Computed values

| Crystal | Symmetry | Case | Method | Remark | Result |
|---|---|---|---|---|---|
| (1,3-cyclohexadiene)(methylcyclopentadienyl)iridium adsorbed on Ir(111), with a quarter layer of O in fcc hollows (2×2) | - | coverage 0.98 × 10¹⁴ cm⁻², molecular state | r2SCAN+rVV10 | - | shortest C-Ir bond length between adsorbate and surface 2.11 Å; maximum adsorption-induced C–H bond length change 0.159 Å; maximum adsorption-induced Ir–C bond length change 0.108 Å; largest-magnitude change in C-C bond length on adsorption (signed) 0.054 Å |
| H interstitial near the SiO₂/4H-SiC(11̄00) interface | - | 2.0 Å into the 4H-SiC from interface 1, bonded to 1 C + 1 Si at charge +1, bonded to 1 C at charge -1 | HSE | one site in one model; a metastable level; this method missed its lab check | +1/0 CTL referenced to the 4H-SiC VBM 1.91 eV; (+1/0) level below EC of 4H-SiC 1.22 eV; +1/0 CTL referenced to the VBM of amorphous SiO₂ 4.06 eV; (+1/0) charge transition level below the CBM of amorphous SiO₂ 3.41 eV; 0/-1 CTL referenced to the 4H-SiC VBM 1.55 eV; (0/-1) level below EC of 4H-SiC 1.59 eV |
| amorphous Al2O3 with 7.2 OH per nm² | - | reaction pyrrole → NC4H4* + H* (by N-H scission), 1.11 nm² cell | HSE06-D3(BJ)//r2SCAN+rVV10 | r2SCAN+rVV10 missed its lab check on barriers; includes a surface proton's move; one patch of a glass that a learned potential made; the slab has a lower form | activation energy Ea referenced to the adsorbed state 1.40 eV |
| Mg/V co-substituted wurtzite AlN with cation-site fractions of 4.17% Mg and 2.08% V | - | no applied stress, one SQS realization with cell contents Al₄₅Mg₂VN₄₈, uniformly poled (one domain) | HSE | not checked against measurements | piezoelectric constant e33 1.56 C/m²; piezoelectric constant e31 -0.58 C/m²; piezoelectric constant e15 -0.30 C/m²; e31,eff of a substrate-clamped thin film -1.07 C/m² |
| exchange reaction SiCl₄(g) + Zn(C₂H₅)₂(g) → SiCl₃CH₂CH₃(g) + Zn(C₂H₅)Cl(g) | - | - | r2SCAN-D4//ωB97X-D3(BJ) | not checked against measurements | 298 K reaction enthalpy -101.5 kJ mol⁻¹ |
| ZrO2 | P42/nmc | tetragonal structure, in shear on (010) along [100], other stresses relaxed | r²SCAN | past the first instability in r2SCAN | shear stress (true) at 10.5% applied shear strain 16.6 GPa; shear stress (true) at 14% applied shear strain 20.8 GPa; shear stress (true) at 17.5% applied shear strain 23.8 GPa; shear stress (true) at 19.5% applied shear strain 24.2 GPa; shear stress (true) at 21% applied shear strain 24.1 GPa; shear stress (true) at 21.9% applied shear strain 23.4 GPa |
| loss of one H atom from adsorbed CH₃CH₂CH₃ to the surface, forming CH₃CH₂CH₂* and H*, on Si-terminated WSi₂(112) in the tetragonal phase | - | - | r2SCAN+rVV10//rev-vdW-DF2 | the same calculation in rev-vdW-DF2 missed its lab check | Ea from the adsorbed reactant 1.30 eV; apparent activation barrier, referenced to the gas-phase reactant 0.98 eV |
| gas-phase reaction OCH₃⁻ → CH₃ + O⁻ | - | parent molecule: methoxy radical | ωB97M-V//ωB97X-D3(BJ) | not checked against measurements | dissociation energy D_0 3.93 eV |
| gaseous Ge3NH9 (SMILES [GeH3][N]([GeH3])[GeH3]) | - | from the crystal with space group P-1, 2 formula units per primitive cell, hypothetical packing copied from the Si analogue | rev-vdW-DF2 | - | dipole moment μ 0.02 D; smallest harmonic vibrational wavenumber ν̃_min 39 1/cm; mean r(Ge–N) 1.855 Å |
| Ga₂O₃ in the amorphous state | - | O atom (bonded to 3 Ga; 3.10 Å from the defect) at interstitial H (charge -1; as a hydroxyl; nearest metals Ga at 2.2 Å, Ga at 2.7 Å, Ga at 3.0 Å, Ga at 3.2 Å and Ga at 3.3 Å) | r²SCAN | not checked against measurements; a learned potential made the glass; metals trap two of the electrons, and in HSE06 such forms are almost never as stable as charge +1; includes a lasting rearrangement of the glass; without the cell's charged background, about 0.2 eV higher per unit of positive charge; with the core hole its sign may differ | initial-state O 1s core-level binding energy shift relative to the O average in the defect-free film 0.14 eV; change in the atom's initial-state O 1s binding energy on introducing the defect -0.52 eV |
| the gas-phase dissociative electron attachment e⁻ + Ti(CH2SiMe3)Cl3 → Ti(CH2SiMe3)Cl2 + Cl⁻ | - | - | ωB97M-V//ωB97X-D3(BJ) | not checked against measurements | thermochemical threshold at 0 K 0.47 eV |
| elementary step HCOOH* + * → COOH* + H* on Co(0001) | - | - | harmonic transition-state theory on rev-vdW-DF2 | this method missed its lab check on barriers; the barrier may be far too high, as the path may not begin at the reactant's lowest pose | log10(k1/s⁻¹), forward step, T = 200 °C 8.7; log10(k1/s⁻¹), forward step, T = 300 °C 9.3; log10(k1/s⁻¹), forward step, T = 400 °C 9.7; log10 of the reverse reaction rate per site in s⁻¹ at unit coverages and 300 °C 5.2; log10 of the reactive sticking coefficient at 300 °C -1.6 |
| gaseous Hf(NEtMe) | - | name: (ethylmethylamido)hafnium | ωB97M-V//ωB97X-D3(BJ) | not checked against measurements | first vertical ionization energy 5.97 eV; adiabatic IE 5.82 eV |
| otherwise H-covered Si(001)-2×1 | - | reaction Cl* + H* → HCl(g) (recombinative desorption; both atoms leave one Si atom) with both atoms from the first of two neighbouring top atoms that aren't dimerised (SiH-Cl and GeH-H), 2.36 nm² cell | ωB97M-V//r2SCAN+rVV10 with a CCSD(T) cluster correction | not checked against measurements | reaction energy with products at infinite separation 2.50 eV; reaction energy to the adsorbed products, before desorption 2.34 eV; energy required to desorb the gaseous product 0.16 eV |
| compacted SiO₂ glass | - | reaction Si-O + H2O → Si-OH + H-O of one molecule with one Si-O bond, unreacted molecule beside one Si–O bond (1.62 Å, chosen for a low saddle-point energy), Si under attack 4-fold coordinated by O, leaving O 2-fold by Si at 138° to the bond | r2SCAN+rVV10 | the glass is a bond-switching model | distance between the attacked Si and the leaving O 1.70 Å; Si(attacked)–O(molecule) distance 1.84 Å; separation of the migrating hydrogen from the molecule-derived oxygen 0.99 Å; r(leaving O···transferred H) 2.43 Å |
| wet-etch step in which aqueous H₂O₂ breaks the Ge-O bond of the GeO₂ cluster model Ge(OH)F₂-OGe(OH)₃ while keeping its own O-O bond | - | 1 M etchant, 3 more waters treated explicitly, associative channel | ωB97M-V/SMD//B3LYP-D4 | this method missed its lab check | Gibbs free energy change for forming the third intermediate (adduct) from the isolated reactants at 25 °C 15.4 kJ mol⁻¹; free energy of the H-transfer transition state TS4 relative to the isolated reactants at 25 °C 19.2 kJ mol⁻¹; Gibbs free energy of the fourth intermediate (adduct) relative to the separated reactants at 25 °C 15.5 kJ mol⁻¹; free-energy difference at 25 °C (fifth transition state, with Ge–O cleavage, minus separated reactants) 27.6 kJ mol⁻¹; product-complex free energy at 25 °C, referenced to the free reactants 17.5 kJ mol⁻¹ |
| solid Al(hfac)3 | - | P21/c molecular solid, 4 f.u. in each primitive cell, hypothetical packing borrowed from the analogous chromium compound | rev-vdW-DF2 | this method missed its lab check on differences between like compounds | zero-point energy contribution to the sublimation enthalpy -4.0 kJ mol⁻¹ |
| isolated system of one neutral boron atom and one neutral gallium atom | - | lowest electronic state found, classical scattering, repulsive part of the potential, Ga projectile on a stationary B target, lab-frame energy | scalar-relativistic r2SCAN | not checked against measurements | Sn(E = 745 eV) 348 eV Å²; Sn(E = 2235 eV) 560 eV Å²; Sn(E = 7450 eV) 841 eV Å²; Sn(E = 22350 eV) 1000 eV Å² |
| gaseous TiHCl⁻ | - | quartet, anion of: chlorohydridotitanium | B2GP-PLYP-D3(BJ)//ωB97X-D3(BJ) | a ground state's spin is unsure | doublet–quartet electronic energy gap (ED − EQ) 0.03 eV |
| a-In-Zn-O (cation ratio In:Zn = 1:3) | - | pristine structure | LAK ΔSCF on r2SCAN geometries | such values missed their lab check; a learned potential made the glass | change in the mean binding-energy difference O 1s less In 3d (relative to crystalline In2O3, mean over 4 quenched samples) -0.01 eV; change in the mean binding-energy difference O 1s less In 3d (relative to crystalline In2O3, lowest of 4 quenched samples) -0.04 eV; change in the mean binding-energy difference O 1s less In 3d (relative to crystalline In2O3, highest of 4 quenched samples) 0.01 eV; 1σ of Δ⟨EB(O 1s) − EB(In 3d)⟩ over 4 quenched samples 0.02 eV; change in the mean binding-energy difference O 1s less Zn 2p (relative to crystalline ZnO, mean over 4 quenched samples) -0.51 eV; change in the mean binding-energy difference O 1s less Zn 2p (relative to crystalline ZnO, lowest of 4 quenched samples) -0.60 eV |
| zincblende GeSi | - | Cu at an interstitial site, ordered structure, +1 charge state, defect concentration 1×10²⁰ cm⁻³, electron-phonon scattering neglected | r2SCAN + T-matrix and Boltzmann transport | this method missed its lab check on dopants that give free carriers; the real, disordered material conducts heat much less well; rough, as an atom is too loosely held to be harmonic | mean phonon-defect scattering rate τ⁻¹ at 0.5 THz from the force-constant perturbation VK alone 0.0042 ns⁻¹; mean phonon-defect scattering rate τ⁻¹ at 1 THz from the force-constant perturbation VK alone 0.077 ns⁻¹; mean phonon-defect scattering rate τ⁻¹ at 1.5 THz from the force-constant perturbation VK alone 0.57 ns⁻¹; mean phonon-defect scattering rate τ⁻¹ at 2 THz from the force-constant perturbation VK alone 5.2 ns⁻¹; mean phonon-defect scattering rate τ⁻¹ at 3 THz from the force-constant perturbation VK alone 34 ns⁻¹; mean phonon-defect scattering rate τ⁻¹ at 4 THz from the force-constant perturbation VK alone 11 ns⁻¹ |
| antipolar orthorhombic (Pbca) HfO2 with Mg on 3.12% of the cation sites and compensating vacancies on 1.56% of the O sites | - | clamped to the polar phase's (111) plane at -1% biaxial strain, in its own lowest orientation, one quasi-random Hf31MgO63 cell | DFT-LDA | not checked against measurements | energy difference from the polar Pca2_1 film, E − E_film(Pca2_1) -18.2 meV per formula unit |
| InGaZnO₄ in the amorphous state | - | O atom (bonded to 1 In, 1 Ga and 2 Zn; 2.75 Å from the defect) at interstitial H (charge -1; as H on metal; nearest metals Ga at 1.6 Å, Zn at 2.0 Å, Ga at 2.8 Å, In at 3.0 Å and Ga at 3.3 Å) | HSE06 on r2SCAN geometries | such values missed their lab check; a learned potential made the glass; usually not the lowest form at this charge; includes a lasting rearrangement of the glass | C_Q(¹⁷O) -2.62 MHz |
| zincite (OZn) | - | Cu dopant on a Zn site | r2SCAN with HSE06 band edges | such peaks were too low in GaN; this method missed its lab check on levels | free-to-bound emission peak (radiative electron capture, initial q = +1) 1.23 eV |